At the linear response in r²SCAN level, orthorhombic HoRhGe (No. 62) shows an electron-phonon coupling constant of 0.394.
According to phonons alone in r²SCAN, at 300 K, Nb3AlC2 (P63/mmc) has a r2SCAN electron mean free path at 300 K of 6.6 nm.
Experiment gives GeO2 (P42/mnm) a refractive index of 2.05 (tetragonal, rutile). Experiment gives GeO2 (hexagonal, P3121) a size of the birefringence of 0.04. At the an independent-particle absorption spectrum (r²SCAN, shifted to HSE06's gap) level, argutite (germania) shows a calculated absorption onset relative to the band gap of 0.83 eV, a birefringence at 589 nm of 0.075 and a refractive index at 589 nm of 1.94.
According to AMSET without the carriers' screening of phonons (r²SCAN's bands fitted to HSE06's, with spin-orbit coupling), triclinic Y4Zr3O12 (No. 2) has a μn at 900 K from AMSET of 1 cm²/(V s), an AMSET-calculated power factor (PF) at 900 K, maximised over electron concentration of 1.3 μW/(cm K²), a thermoelectric power from AMSET for 10¹⁹ electrons/cm³ at 900 K of -500 μV/K, a zT_max (n-type, 900 K, assumed κ_lat) of 0.12, an electron drift mobility along the second-best axis at T = 900 K from AMSET of 1 cm²/(V s) and an inverse electron lifetime due to polar phonons in the impurity-free crystal at 900 K of 924.5 per ps.
According to r²SCAN+rVV10, BaBiZnF7 (P21/c) has a magnetic moment per atom of 0.00 μB/atom.
According to r2SCAN, the (0001) trigonal Bi4GeSe7 surface (No. 164) has a surface energy per unit area of 0.04 J/m².
According to r²SCAN+DMFT at 600 K with no U on the anions, paramagnetic, at long wavelengths, triclinic SrTiV3O10 (No. 2) (double counting: following, bands: r2scan, kelvin: 600, wavelength: 633) has a zero-frequency electronic refractive index n(0) within DMFT of 2.369.
According to r²SCAN+rVV10, the (110) surface of Hg4BeSe5 (I-4) has a surface energy per unit area of 0.44 J/m².
According to r2SCAN, monoclinic La2(CN2)3 (No. 12) has a κL along the highest-κ direction at 300 K (r2SCAN, BTE) of 7.50 W/m-K.
According to r²SCAN+U, tetragonal Na2CoV2O7 (No. 113) (remark: without LO-TO splitting) has a highest-frequency Γ mode without LO–TO splitting of 932 cm-1.
According to r²SCAN with independent particles and r²SCANh's gap, where absorption reaches 1 per μm, tetragonal barium peroxide (gap: own, wavelength: 589, thickness: 500) (remark: 1.56 eV above the gap) has a photon energy at α = 1 × 10⁴ cm⁻¹ of 5.06 eV.
At the HSE06 level, trigonal Mg3BiSb (No. 156) shows a magnetic moment per atom of 0.00 μB/atom.
At the r²SCAN, for the best-conducting or the mean polarisation level, tetragonal FeCo5Ga4 (No. 123) (remark: above a zero of ε1 at 1.05 eV that is too damped to count) shows a first plasmon energy Ep (best-conducting or mean polarisation) of 18.01 eV.
According to r2SCAN, the (110) tetragonal WMo2O6 surface (No. 136) has a surface energy per unit area of 0.98 J/m².
At the r2SCAN level, SrIn3 (P63/mmc) shows an E_f of -0.43 eV/atom.
When CoO (NaCl type, Fm-3m) is measured, the ordered moment is 3.8 μB (for Co, extrapolated to 0 K). At the r2SCAN level, zinc-blende cobalt(II) oxide shows a maximum local magnetic moment of 2.28 μB, a Js of 0.00 T and a min(E_non-FM) − EFM of -140 meV per magnetic atom.
At the Boltzmann equation in r²SCAN+U level, rhombohedral CuFeO3 (No. 148) shows an off-diagonal share of the phonon thermal conductivity at 300 K in an r2SCAN+U BTE calculation of 2.00 % and a mean fractional linewidth ⟨Γ/ω⟩ at T = 300 K from the r2SCAN+U phonon Boltzmann equation of 1.40 %.
According to r2SCAN, orthorhombic Cu3PS4 (copper thiophosphate) (No. 31) has a r2SCAN-BTE κl ∥ a at 300 K of 4.41 W/m-K, a r2SCAN lattice thermal conductivity κL in the b direction at 300 K from the phonon Boltzmann equation of 4.14 W/m-K, a lattice thermal conductivity κL in the c direction at 300 K from the phonon BTE with the r2SCAN functional of 5.73 W/m-K, a phonon mean free path at 50% cumulative lattice thermal conductivity at 300 K (BTE, r2SCAN) of 138.4 nm, an average lattice thermal conductivity κL at 300 K without isotope scattering (Boltzmann transport equation, r2SCAN) of 4.78 W/m-K and a four-phonon (4ph) share of scattering among the phonons responsible for heat transport at 300 K from the Peierls–Boltzmann equation in r2SCAN of 12.8 %.
At the Boltzmann equation in the hybrid HSE06, with Hg's mass set to 114.8 level, rhombohedral HgInPSe (No. 160) (temperature: 300, mass of: Hg, mass: 114.8) shows a relative coherence contribution to the lattice thermal conductivity at 300 K (BTE, HSE06, mass of one element modified) of 1.63 %, a 4ph share of the total scattering rate of heat-carrying phonons at 300 K (HSE06 phonon BTE, mass substitution on one element) of 32.5 %, a Λ50% of κL accumulation (300 K, BTE, HSE06, one element's mass changed) of 27.0 nm, an a-axis lattice thermal conductivity at 300 K (BTE, HSE06, atomic mass of one element modified) of 4.00 W/m-K, a κph,b (300 K, HSE06 BTE, modified mass for one atomic species) of 4.00 W/m-K and a HSE06 phonon thermal conductivity in the c direction at 300 K from the Boltzmann transport equation with the mass of one atomic species changed of 2.95 W/m-K.
According to r²SCAN0, CdAl4O7 (C2/c) has a static k value of 8.9.
At the Boltzmann equation in the hybrid HSE06 level, rhombohedral AlCrO3 (No. 148) (temperature: 300) (remark: without scattering by spins) shows a Tr(κph)/3 at 300 K at the HSE06 level of 33.01 W/m-K, a smallest eigenvalue of κ_lat (HSE06, phonon BTE, T = 300 K) of 32.46 W/m-K and a lattice thermal conductivity anisotropy ratio κ_max/κ_min at 300 K (BTE, HSE06) of 1.05.
According to HSE06, tetragonal ordered BaHf0.125Ti0.875O3 (No. 107) has an E_f of -3.25 eV/atom.
According to HSE06, orthorhombic RbZnScTe3 (No. 63) has a HSE06 birefringence at 248 nm of 0.496 and a HSE06 refractive index at 248 nm of 2.48.
At the r2SCAN level, monoclinic Ba2V3O9 (No. 4) shows an E_f of -2.96 eV/atom.
According to r2SCAN, the (103) surface of Ba4In2O (I41/amd) has a workfunction of 2.34 eV.
At the G₀W₀@r²SCAN level, hexagonal YZnGe (No. 194) shows a G0W0 quasiparticle lifetime of electrons 2 eV above the Fermi level of 9.6 fs, an electron IMFP at 2 eV (G0W0) of 4.0 nm, an electron IMFP at 5 eV (G0W0) of 1.0 nm, an inelastic lifetime τ of 2 eV holes in the G0W0 approximation of 9.7 fs and a G0W0 hole inelastic mean free path at 2 eV of 4.24 nm.
At the r²SCAN+rVV10 level, monoclinic Ag2HgSnTe3S (No. 8) shows a calculated band gap of 0.22 eV.
At the Boltzmann equation in r²SCAN+rVV10 level, anti-K2NiF4-type Ca4Bi2O shows a mode-averaged phonon linewidth normalized by frequency at 300 K in r2SCAN with van der Waals corrections of 29.4 %.
At the HSE06 level, monoclinic Bi2AlSe4Br (No. 12) shows a calculated minimum vertical gap between the valence and conduction bands of 1.97 eV.
At the phonons alone in r²SCAN, at 300 K level, hexagonal Sc2BiSe (No. 187) shows a r2SCAN electron mean free path at 300 K of 6.5 nm.
According to r²SCAN with the gap of HSE06, with independent particles, monoclinic LaTaO4 (P21/c) has a largest principal refractive index in the long-wavelength limit of 2.11 and an oscillator energy in the single-oscillator model of refractive index dispersion of 9.2 eV.
At the r²SCAN+rVV10 level, orthorhombic SrCaMgP2 (No. 36) shows a ρ of 2.89 g/cm³, a formation energy ΔEcp relative to the most competing phases of -21 meV atom⁻¹ and an energy of cohesion of 3.90 eV/atom.